crystal & case & functional & remark & result \\
\hline
isolated neutral C–W atom pair & lowest state found, φ defined by V(r) = (Z_1Z_2e²/4πε_0r)φ(r) & scalar-relativistic r2SCAN & not checked against measurements & screening function φ(0.5 Å) 0.0527; screening function φ(0.6 Å) 0.0352; screening function φ(0.7 Å) 0.0234 \\
isolated neutral Lu–Tl atom pair & lowest state found, φ defined by V(r) = (Z_1Z_2e²/4πε_0r)φ(r) & scalar-relativistic r2SCAN & not checked against measurements & screening function φ(1 Å) 0.00385; screening function φ(1.1 Å) 0.00269 \\
isolated neutral Ar–Rb atom pair & lowest state found, φ defined by V(r) = (Z_1Z_2e²/4πε_0r)φ(r) & scalar-relativistic r2SCAN & not checked against measurements & screening function φ(0.2 Å) 0.252; screening function φ(0.25 Å) 0.193; screening function φ(0.3 Å) 0.151; screening function φ(0.35 Å) 0.122; screening function φ(0.4 Å) 0.101; screening function φ(0.45 Å) 0.0818 \\
an isolated pair of neutral N and Br atoms & lowest electronic state found, the interaction energy over the bare nuclei's repulsion & scalar-relativistic r2SCAN & not checked against measurements & screening function φ(1.5 Å) -0.000495; screening function φ(1.6 Å) -0.000966 \\
isolated neutral C–K atom pair & lowest state found, φ defined by V(r) = (Z_1Z_2e²/4πε_0r)φ(r) & scalar-relativistic r2SCAN & not checked against measurements & screening function φ(0.1 Å) 0.521; screening function φ(0.125 Å) 0.459; screening function φ(0.15 Å) 0.408; screening function φ(0.2 Å) 0.327; screening function φ(0.25 Å) 0.261; screening function φ(0.3 Å) 0.209 \\
isolated neutral Ca–Re atom pair & lowest state found, φ defined by V(r) = (Z_1Z_2e²/4πε_0r)φ(r) & scalar-relativistic r2SCAN & not checked against measurements & screening function φ(0.7 Å) 0.0205; screening function φ(0.8 Å) 0.0138; screening function φ(0.9 Å) 0.00937 \\
isolated neutral Fe–Pt atom pair & lowest state found, φ defined by V(r) = (Z_1Z_2e²/4πε_0r)φ(r) & scalar-relativistic r2SCAN & not checked against measurements & screening function φ(0.7 Å) 0.0175; screening function φ(0.8 Å) 0.0113; screening function φ(0.9 Å) 0.00745 \\
isolated neutral Na–Br atom pair & lowest state found, φ defined by V(r) = (Z_1Z_2e²/4πε_0r)φ(r) & scalar-relativistic r2SCAN & not checked against measurements & screening function φ(1.1 Å) 0.00867; screening function φ(1.2 Å) 0.00651; screening function φ(1.3 Å) 0.00486; screening function φ(1.4 Å) 0.00352; screening function φ(1.5 Å) 0.00238; screening function φ(1.6 Å) 0.00143 \\